First-principles data

compound  space group  case  theory  remark  result
YRh3Si2  #191  r2SCAN structure  LAK + Boltzmann transport with a constant relaxation time  the same calculation in r2SCAN missed its lab check on Hall coefficients for a constant mean free path; so anisotropic that a polycrystal's value can lie far from the mean  ordinary weak-field Hall coefficient at 295 K (negative if electron-like) (field along a) 1.29 ×10⁻¹⁰ m³/C; ordinary weak-field Hall coefficient at 295 K (negative if electron-like) (field along c) -7.59 ×10⁻¹⁰ m³/C; ordinary weak-field Hall coefficient at 295 K (negative if electron-like) (averaged over directions) -1.67 ×10⁻¹⁰ m³/C
nitrogen incorporated in place of oxygen in an amorphous oxide of In, Ga and Zn in the atomic ratio 2:1:2  -  at an O site originally bonded to Ga at 1.94 Å, Zn at 1.98 Å, Zn at 1.99 Å, In at 2.22 Å  HSE06 (relaxed in HSE06)  a learned potential made the glass; not checked against measurements, and a related check on crystals missed; one site in one model; includes a lasting rearrangement of the glass  effective correlation energy U -0.42 eV
SiH2Br2 adspecies on the Si termination of tetragonal WSi2(112)  -  -  r²SCAN+rVV10//rev-vdW-DF2  the same calculation in rev-vdW-DF2 missed its lab check on binding energies  harmonic free energy of adsorption at 10 Pa (200 °C) 0.75 eV; harmonic free energy of adsorption at 10 Pa (300 °C) 0.99 eV; harmonic free energy of adsorption at 10 Pa (400 °C) 1.23 eV
intermediate minimum on the potential energy surface for the gas-phase ligand exchange ScCl3 + Al(CH3)3 → Sc(CH3)Cl2 + Al(CH3)2Cl  -  singlet, with both the old and the new bonds  ωB97X-D3(BJ)  -  Sc-Cl distance (bond that the reaction breaks) 2.40 Å; Sc-Cl Mayer bond order (bond that the reaction breaks) 0.70; Al-C distance (bond that the reaction breaks) 2.10 Å; Al-C Mayer bond order (bond that the reaction breaks) 0.61; Sc-C distance (bond that the reaction forms) 2.25 Å; Sc-C Mayer bond order (bond that the reaction forms) 0.60
gaseous HfCp2Br  -  name: bromobis(cyclopentadienyl)hafnium  B2GP-PLYP-D3(BJ)//ωB97X-D3(BJ)  not checked against measurements  vertical ionization energy 5.88 eV; adiabatic ionization energy 5.86 eV; vertical electron affinity 0.34 eV; adiabatic electron affinity 0.55 eV; anion vertical detachment energy 0.66 eV
zinc-blende BP  F-43m  F on P's site, charge +1, 1 unpaired electron, F relaxed off the site, no free-carrier scattering, 1e20 defects/cm³  PBEsol (partly with r²SCAN force constants) + T-matrix and Boltzmann transport  the same calculation in r2SCAN missed its lab check on dopants that give free carriers; leaves out scattering by the defect's spin or reorientation; from a small supercell, whose images affect the defect strongly  lattice thermal conductivity at 200 K 201 W/(m K); lattice thermal conductivity at 400 K 100 W/(m K); lattice thermal conductivity at 600 K 74.0 W/(m K)
monoclinic ZrO2  #14  (Ge_{Zr}–F_{O}) defect complex, charge -1, on the O site with 3 Zr at 2.05 to 2.16 Å  r2SCAN meta-GGA  -  Bader charge of Zr (one atom 3.1 Å from the defect's centre) 2.67 e; Bader charge of O (one atom 3.2 Å from the defect's centre, the lower in value of 2 sorts there) -1.37 e; Bader charge of O (one atom 3.2 Å from the defect's centre, the higher in value of 2 sorts there) -1.31 e; Bader charge of O (one atom 3.3 Å from the defect's centre) -1.34 e; Bader charge of Zr (mean over 2 atoms 3.4 Å from the defect's centre) 2.66 e; Bader charge of O (one atom 3.5 Å from the defect's centre) -1.36 e
bare Si(001)-(2×1) surface with rebonded SB steps  -  reaction SiH3CH3(g) → SiH2CH3* + H* (dissociative adsorption) at the two atoms of the upper terrace's last dimer (bare Si and bare Si), 4.73 nm² cell  HSE06-D3(BJ)//r²SCAN+rVV10  r2SCAN+rVV10 missed its lab check on barriers; the steps were kept buckled, though a level form with spins is lower in some methods  transition-state energy (relative to the separated reactants) -0.33 eV; reverse barrier 1.97 eV
zinc-blende InSb  -  P_{In} defect  HSE06 hybrid DFT  a further charge may be stable; this method missed its lab check  lowest stable charge 0.00 e
4H-SiC  P63mc  Ti on Si's site next to a vacancy of C, 4H polytype, charge -1, spin 1/2, on the hexagonal site of C and the quasi-cubic site of Si, about Cs symmetry, nucleus: Si with 3 C at 1.89 to 1.92 Å, 2.75 Å from the atom with the most spin, mean of 2 alike  PBEsol on HSE06 geometries  -  net spin on the atom (in its Voronoi cell) 0.146 electrons
W(CO)6 adsorbed on dehydrated a-SiO2 with strained, exposed Si sites and a free OH density of 1.4 nm⁻²  -  coverage 0.69 per nm², intact  RPBE-D3//r²SCAN+rVV10  the same calculation in r2SCAN+rVV10 missed its lab check; one small patch, and a learned potential made the glass; the surface is metastable, as it has a lower form  adsorption energy (negative if bound) -0.60 eV
gaseous TeBr2  -  name: tellurium dibromide  ωB97M-V//ωB97X-D3(BJ)  -  Te 5p share of the orbital emptied by vertical ionization 74 %; Br 4p share of the orbital emptied by vertical ionization 25 %; root-mean-square radius of the orbital emptied by vertical ionization 1.9 Å
N(CH3)2(ads) → CH3NCH2(ads) + H(ads) on NiAl(110) with mixed Al/Ni termination  -  -  optB88-vdW//rev-vdW-DF2  the same calculation in rev-vdW-DF2 missed its lab check  activation barrier from the adsorbed reactant 0.93 eV
clean Ru(0001)  -  reaction [C6H17N2Si]* + Ti(NMe2)4 → NMe2* + [C6H17N2Si]Ti(NMe2)3* (Ti(NMe2)4 = tetrakis(dimethylamido)titanium) at a full inhibitor layer of bis(dimethylamino)dimethylsilane (bound by SiMe2(NMe2)2 → SiC6H17N2* + ½ H2; 1.9 per nm²), 1.57 nm² cell, gas at 10 Pa  transition-state theory on optB88-vdW//r²SCAN+rVV10  not checked against measurements; from a constrained structure, not a true saddle; with estimated vibrations  log10 of the rate constant of the reaction from the adsorbed state in s⁻¹ (250 °C) -21.4
NbP  #109  [1-10](112) slip, between atomic planes 1.82 Å apart  PBEsol on r²SCAN geometries  not checked against measurements  unstable stacking fault energy (relaxed only along the normal) 2973 mJ/m²
polar orthorhombic Hf0.5Zr0.5O2 (space group Pca2_1) with 6.25% of the cations replaced by Ca and 6.25% by W  -  stress-free, one quasi-random Hf14Zr14Ca2W2O64 cell  HSE06 on r²SCAN+rVV10 geometries  not checked against measurements  computed band gap (counting any defect levels) 3.99 eV